With rev-vdW-DF2, we obtain for the band of the antisymmetric C-H stretch of CH2 bonded to C and N (mixed with the symmetric C-H stretch of CH3 bonded to C; 2 modes per cell) at the reacting site after the step O-H* + O-Hf(NEtMe)3* → (O)2Hf(NEtMe)2* + HNEtMe (earlier: Hf(NEtMe)4 binds at O-H and loses NEtMe as HNEtMe) on amorphous SiO₂ with a surface OH density of 4.1 nm⁻² (1.5 nm² cell) (remark: not checked against measurements; one small patch, and a learned potential made the glass; the product may have lower forms) an integrated IR absorption intensity per cell, polarised along the surface normal of 2.2 km/mol.
Calculations on the band of the umbrella of CH3 bonded to C (mixed with the wag of CH2 bonded to C and N; one mode per cell) at the reacting site after the step Si-H* + Hf(NEtMe)4 → Si-NEtMe* + HfH(NEtMe)3 on Si(100)-(2×1) with the dangling bond of each dimer atom saturated by H (1.2 nm² cell) with PBEsol (remark: not checked against measurements; the product may have lower forms) yield an integrated IR absorption intensity per cell, polarised along the surface normal of 13 km/mol.
Calculations on the band of the Co-S stretch of S bonded to C and three Co (mixed with the motion of the slab's own bonds; one mode per cell) at the reacting site after the step EtSH → SEt* + H* (EtSH dissociates at a bond to H) on adsorbate-free Co(0001) (0.8 nm² cell) with PBEsol (remark: not checked against measurements; the product may have lower forms) yield an integrated IR absorption intensity per cell, polarised along the surface normal of 0.0 km/mol.
With PBEsol, we obtain for the band of the rock of CH3 bonded to Si (the 2nd highest in wavenumber of 3 such; 2 modes per cell) at the reacting site after the step O-H* + SiMe3(NMe2) → O-SiMe3* + HNMe2 on hydroxylated MgO(111), with 13.1 bridging OH per nm² (0.9 nm² cell) (remark: not checked against measurements; the product may have lower forms; rough, from few k-points) an IR intensity per cell summed over both in-plane directions of 47 km/mol.
With r²SCAN+rVV10, we obtain for the band of the antisymmetric N-H stretch of hydrogen-bonded NH2 bonded to two Si (one mode per cell) at the reacting site after the step N-MoCl4* + NH3 → N-MoCl3(NH2)* + HCl (earlier: MoCl5 binds at N-H and loses Cl as HCl; one surface proton had also moved) on NH₂/NH-terminated β-Si₃N₄(0001) (6.0 NH₂ nm⁻², 6.0 NH nm⁻²) (1.5 nm² cell) (remark: not checked against measurements; the product may have lower forms) an integrated IR absorption intensity per cell, polarised along the surface normal of 0.4 km/mol.
Calculations on the band of the bend of OH bonded to Hf and Zr (the highest in wavenumber of 3 such; one mode per cell) at the reacting site after the step O-H* + HfCl4 → O-HfCl3* + HCl on hydroxylated (1̄11) surface of monoclinic ZrO₂ with 4.5 bridging OH groups per nm² (1.3 nm² cell) with rev-vdW-DF2 (remark: not checked against measurements; the product may have lower forms) yield an integrated IR absorption intensity per cell, polarised along the surface normal of 48 km/mol.
Calculations on the band of the Hf-O stretch of OH bonded to two Hf (mixed with the skeletal bend at Hf bonded to three Cl and three O; one mode per cell) at the reacting site after the step O-H* + HfCl4 → O-HfCl3* + HCl on hydroxylated monoclinic HfO₂(1̄11) slab carrying 2.3 bridging and 2.3 terminal OH groups per square nanometer (1.3 nm² cell) with rev-vdW-DF2 (remark: not checked against measurements; the product may have lower forms; less sure, as it couples to atoms that were held) yield an integrated IR absorption intensity per cell, polarised along the surface normal of 6.0 km/mol.
Calculations on the band of the antisymmetric Mo-F stretch of F bonded to Mo (mixed with the Mo-O stretch of OH bonded to Mo; bend of OH bonded to two Al; the higher in wavenumber of 2 such; one mode per cell) at the reacting site after the step O-MoF5* + H2O → O-MoF4(OH)* + HF (earlier: MoF6 binds at O-H and loses F as HF) on hydroxylated α-Al2O3(0001), with 15.3 bridging OH per nm² (1.4 nm² cell) with PBEsol (remark: not checked against measurements; the product may have lower forms; less sure, as it couples to atoms that were held; rough, from few k-points) yield an IR intensity per cell summed over both in-plane directions of 250 km/mol.
Calculations on the band of the rock of GeH3 bonded to Ge (2 modes per cell) at the reacting site before the step GeH3* → GeH* + H2(g) (at the two atoms of one dimer (Ge-GeH3 and Ge-H)) on Ge (001) (2×1 phase, H-capped elsewhere) (2.6 nm² cell) with r²SCAN+rVV10 (remark: not checked against measurements; this method's intensities are noisy on Si and Ge, and weak ones by twofold or more) yield an integrated IR absorption intensity per cell, polarised along the surface normal of 0.5 km/mol.
Calculations on the band of the C-H stretch of CH3 bonded to N (the highest in wavenumber of 3 such; 3 modes per cell) at the reacting site after the step N-H* + Hf(NMe2)4 → N-Hf(NMe2)3* + HNMe2 on AlN(101̄0) passivated with one NH₂ group on every outermost Al and one H atom on every outermost N (0.9 nm² cell) with rev-vdW-DF2 (remark: not checked against measurements; the product may have lower forms) yield an integrated IR absorption intensity per cell, polarised along the surface normal of 2.8 km/mol.
With rev-vdW-DF2, we obtain for the band of the C-C stretch of CH bonded to two C (mixed with the C-C stretch of CH bonded to two C and Cu; the 2nd highest in wavenumber of 3 such; one mode per cell) at the reacting site after the step aniline → NHPh* + H* (aniline dissociates at a bond to H) on bare Cu(111) (0.9 nm² cell) (remark: not checked against measurements; the product may have lower forms) an integrated IR absorption intensity per cell, polarised along the surface normal of 0.0 km/mol.